Simulation summary

formula; symmetry; case; measured; functional; remark; result
(001)-oriented Zr₅N₂ surface; C2/c; outermost layer Zr, subsurface Zr and N; -; DFT (r2SCAN); -; vacuum work function 2.83 eV
InGaS₃; Cmc2₁; -; -; r2SCAN+rVV10; -; "layer exfoliation energy 16.3 meV Å⁻²; energy of exfoliation 38 meV/atom; ionisation energy of the monolayer 7.12 eV; monolayer electron affinity χ 4.48 eV"
(111)-oriented Sr₂GaSi₃ surface; Pmm2; outermost layer GaSi, subsurface 2 Sr; -; DFT (r2SCAN); -; vacuum work function 3.46 eV
Ag₂SnSe₂S; Cmc2₁; F_Se center; -; hybrid DFT (HSE06); further charges may be stable; "trap level Et − Ev (+/-) 0.80 eV; trap depth Ec − Et (+/-) 0.02 eV"
ordered Hf₀.₅Ti₀.₅O₂; P1̄; Nb_Hf center; -; DD-RSH-CAM; -; "zero-phonon energy for hole capture at a centre of charge 0 4.16 eV; relaxation energy for hole capture in charge state 0 0.95 eV; mean energy of the phonons coupled to hole capture by a centre of charge 0 81 meV; lower limit of the Huang-Rhys parameter for hole capture at q = 0 11.7; classical barrier height Eb for nonradiative h⁺ capture at q = 0 2.71 eV; photoluminescence peak energy for radiative recombination of a valence-band hole with the defect in charge state 0 3.21 eV"
Ca2MgIr4Ge3; P-4m2; (001) surface, ending in Ge over 2 Ir and, on the other side, ending in Ca over Ir; -; DFT (r2SCAN); -; "mean specific surface energy 1.36 J/m²; directionally averaged mean tensile surface stress f 1.2 N/m"
In₂AlAs₃; I4̄m2; Hᵢ center, in the growth environment that most promotes this defect; -; r2SCAN+rVV10 with HSE06 band edges; -; "defect formation energy at the valence band maximum (q = +1) 1.17 eV; defect formation energy at the valence band maximum (q = -1) 2.66 eV"
(112̄0)-oriented Na₃Ca₃InP₄ surface; P6₃mc; outermost layer Na (out of NaCa), subsurface P, Ca (out of NaCa) and NaCaInP₂, from the bulk band edges; -; hybrid DFT (HSE06); -; ionization energy 2.84 eV
Nb₂AlC MAX phase; -; single tin impurity atom; -; DFT (r2SCAN); "it replaces Al; with a chemical potential of -0.49 eV for the replaced atom"; solution energy E_sol (elemental solute reference) -0.15 eV
(010)-oriented CsCu₂Sc₃Te₆ surface; C2/m; outermost layer CsCu₂Sc₃Te₆, subsurface CsCu₂Sc₃Te₆, from the bulk band edges; -; hybrid DFT (HSE06); -; ionization energy 4.55 eV
P₂S₇; P2₁/c; Cl_S center, 4e Wyckoff site, (x, y, z) = (0.45, 0.1, 0.62); -; r2SCAN+rVV10 with HSE06 band edges; -; "trap level Et − Ev (+/0) 1.64 eV; donor ionization energy (+/0) 1.32 eV; acceptor ionization energy (0/-) 1.74 eV; trap depth Ec − Et (0/-) 1.23 eV"
HoIr2Si2; I4/mmm; (101) surface, ending in Ho over Ir; -; DFT (r2SCAN); -; vacuum work function 2.79 eV
(010)-oriented Sb₂F₇ surface; P2₁/m; outermost layer F, subsurface Sb, from the bulk band edges; -; r2SCAN+rVV10; -; electron affinity 3.63 eV
(301̄)-oriented LaY₃Se₆ surface; P2₁/m; outermost layer Se, subsurface 2 Se, from the bulk band edges; -; hybrid DFT (HSE06); -; electron affinity 4.79 eV
Y2SiO5; P21/c; P on Si's site; -; hybrid DFT (HSE06); -; "trap level Et − Ev (+/-) 5.11 eV; trap depth Ec − Et (+/-) 1.41 eV"
orthorhombic-I ZrO2; Pbca; (011) surface, ending in Zr over 2 O, from the bulk band edges; ZrO2 (phase not stated): electron affinity 2.4 eV; DFT (r2SCAN); -; electron affinity 2.41 eV